First-principles data

Crystal & Space group & Case & experimental value & Functional & Remark & Longitudinal speed of sound in a polycrystal [km/s] & Transverse speed of sound in a polycrystal [km/s] & Elastic Debye temperature [K] \\
\hline
B2 IrAl & - & - & - & PET-OMAD-S (machine-learned potential) & - & 5.270 & 2.888 & 404.0 \\
Ca3CTe & Pm-3m & - & - & GGA-PBEsol & doubtful & 5.240 & 3.208 & 363.6 \\
LiCoSc$_{2}$ & Fm$\bar{3}$m & - & - & SevenNet-0 (machine-learned potential) & - & 4.890 & 2.069 & 271.4 \\
Ca$_{3}$NP & Pm$\bar{3}$m & - & - & MACE-MPA-0 (machine-learned potential) & - & 7.191 & 4.316 & 512.6 \\
RuGe & Pm-3m & on the lattice of RuSi & - & DFT-LDA & - & 6.764 & 3.297 & 479.6 \\
LuIn$_{3}$ & Pm$\bar{3}$m & with the lattice vectors of LaIn$_{3}$ & unstrained LuIn3 (AuCu3 type, Pm-3m): Debye temperature 151 K (single crystal, Bloch-Grüneisen fit to resistivity) & GGA-PBE & - & 2.433 & 1.272 & 140.2 \\
Li3SbS4 & P-43m & - & - & MACE-MPA-0+D3(BJ) (machine-learned potential) & - & 3.064 & 1.886 & 206.9 \\
Sc3TlC & Pm-3m & - & - & GGA-PBEsol & - & 5.912 & 3.715 & 462.9 \\